HSE06 on r2SCAN geometries gives Hf on an interstitial site at the Shockley partial with a 90° angle between Burgers vector and dislocation line in cubic Si (Fd-3m, cubic) (Burgers vector 1/6⟨112⟩, line along ⟨110⟩, glide plane (111), core structure: glide set, with the double-period reconstruction, one defect per 15.4 Å of line) (remark: the same calculation in r2SCAN missed its lab check) a segregation energy to the dislocation for charge state +1, sign chosen so that positive means attraction of 0.98 eV, a segregation energy to the dislocation for charge state +2, sign chosen so that positive means attraction of 0.99 eV and a segregation energy to the dislocation for charge state 0, sign chosen so that positive means attraction of 1.25 eV.

r²SCAN gives interstitial Na at the Si core of the Frank partial of vacancy type in SiC (P63mc) (4H polytype, Burgers vector 1/4[0001], line along ⟨11-20⟩, fault plane (0001), lowest core structure found, one defect per 12.3 Å of line) (remark: this method missed its lab check in Si) a segregation energy to the dislocation with EF at VBM + 0.57 eV, sign chosen so that positive means attraction of 3.86 eV and a segregation energy to the dislocation with EF at VBM + 1.74 eV, sign chosen so that positive means attraction of 4.14 eV.